First-principles data

At the HISS level, the (1 1 0) surface of Mg₄Sc₃Ag in No. 123 (9.8 Å thin film) shows a work function of 3.83 eV.

According to TM, a (110) slab of NiAu₂Zn (ca. 8 Å thick, outermost gold exchanged for copper) has a work function of 4.50 eV.

According to BLYP, the (112̄0) surface of HfZr₂MoC₄ in No. 160 (4.8 Å thin film) has a work function of 3.01 eV.

At the PBEsol+SOC level, the (1 1 1) surface of AuCu3-type TmPt₃ (4.7 Å thin film) shows a work function of 4.06 eV.

According to DFT-PBEsol, the (0 0 1) surface of Mg₆Ga₅Al in No. 71 (19.2 Å thin film) (remark: doubtful) has a work function of 3.76 eV.

At the DFT-r2SCAN level, the (0 0 1) surface of Rb₂TcBr₂I₄ in No. 12 (18.9 Å thin film) (remark: doubtful: a label or description may not fit the structure that was computed) shows a work function of 5.36 eV.

At the DFT-PBEsol level, the (1 1 0) surface of Ta₂Nb₂Ru in No. 139 (6.8 Å thin film) shows a work function of 4.56 eV.

According to MS0, the (0 1 0) surface of In₂Te in No. 63 (6.5 Å thin film) has a work function of 4.48 eV.

At the DFT-PBEsol level, the (1 1 0) surface of NbWMo₃ in No. 107 (4.5 Å thin film) shows a work function of 4.50 eV.

At the MS-PBEl level, the (100) surface of WPd3 in Pmmn (4.5 Å film) shows a work function of 4.98 eV.

At the DFT-PBEsol level, a (110) slab of Ti₂TaIr (ca. 9 Å thick, outermost iridium exchanged for rhodium) shows a work function of 4.31 eV.

At the r²SCAN+SOC level, the (1 0 0) surface of Sr₈Ag in No. 139 (6.8 Å thin film) shows a work function of 2.70 eV.